Calculated properties

When the recoil ejection of F from the surface of Si(111) with an on-top Cl monolayer (one per top Si) in which F replaces Cl at an areal density of 2.6 nm⁻² (T = 0 K, cell area A = 1.15 nm², E$_{recoil}$ = 6.708 eV, outward and ⊥ surface, F bound to 1 surface Si, height −0.45 Å relative to the topmost atom, single trajectory) is calculated with r²SCAN molecular dynamics, the F$_{restoring}$ on F at t = 6.86 fs is 4.15 eV/Å, the F$_{restoring}$ on F at t = 15.3 fs is 3.05 eV/Å, the F$_{restoring}$ on F at t = 24.26 fs is 2.21 eV/Å, the F$_{restoring}$ on F at t = 38.11 fs is 0.98 eV/Å and the F$_{restoring}$ on F at t = 55.44 fs is 0.30 eV/Å. When the recoil ejection of F from the surface of initially bare diamond(100), with symmetric dimers (2×1), then modified (added F: 2.0 per nm²) (kick along the outward normal to the F atom, which has 1 F-C bond to the surface and is outermost, 1.01 nm² cell at 0 K, one trajectory after a recoil of 5.804 eV) is calculated with r²SCAN molecular dynamics, the F$_{restoring}$ on F at t = 7.44 fs is 4.30 eV/Å, the F$_{restoring}$ on F at t = 17.06 fs is 2.89 eV/Å, the F$_{restoring}$ on F at t = 30.3 fs is 0.98 eV/Å and the F$_{restoring}$ on F at t = 45.85 fs is 0.35 eV/Å.